First-principles data

| formula | system | functional | remark | result |
|---|---|---|---|---|
| m-ZrO<sub>2</sub> (001) slab in vacuum (P21/c, 3 cation layers) | clean surface | r²SCAN+rVV10 | not checked against measurements; it may have no barrier to the lower form; only metastable | mean cation–O bond length for 2-coordinate O on the lower-vacuum-level side 1.99 Å; average net charge from Bader partitioning for oxygen bonded to 2 cations at the surface with the lower vacuum energy level -1.23 e; mean cation–O bond length for 3-coordinate O on the lower-vacuum-level side 2.15 Å; average net charge from Bader partitioning for oxygen bonded to 3 cations at the surface with the lower vacuum energy level -1.35 e; mean cation–O bond length for 4-coordinate O on the lower-vacuum-level side 2.23 Å; average net charge from Bader partitioning for oxygen bonded to 4 cations at the surface with the lower vacuum energy level -1.37 e |
| m-HfO<sub>2</sub> (001) slab in vacuum (P21/c, 6 cation layers) | clean film held at +1.5% biaxial lattice strain | r²SCAN+rVV10 | not checked against measurements | average bond length of 2-fold coordinated surface O 2.04 Å; average Bader charge of 2-fold coordinated surface O -1.28 e; average bond length of 3-fold coordinated surface O 2.04 Å; average Bader charge of 3-fold coordinated surface O -1.27 e; average bond length of 4-fold coordinated surface O 2.25 Å; average Bader charge of 4-fold coordinated surface O -1.37 e |
| unsupported 5-cation-layer (111) slab cleaved from ferroelectric o-Hf<sub>0.5</sub>Zr<sub>0.5</sub>O<sub>2</sub> (Pca21) | (1×2) slab polarized along c, alternating planes of hafnium and zirconium, 1 O²⁻ per 91 Å² cell taken from the negative face and placed on the positive face | r²SCAN+rVV10 | not checked against measurements | avg. O bond length (O CN = 2, positive polar face) 2.01 Å; mean Bader partial charge on oxygen atoms bridging 2 cations at the face toward which the polarization points -1.27 e; avg. O bond length (O CN = 3, positive polar face) 2.15 Å; mean Bader partial charge on oxygen atoms bridging 3 cations at the face toward which the polarization points -1.33 e; avg. O bond length (O CN = 4, positive polar face) 2.21 Å; mean Bader partial charge on oxygen atoms bridging 4 cations at the face toward which the polarization points -1.34 e |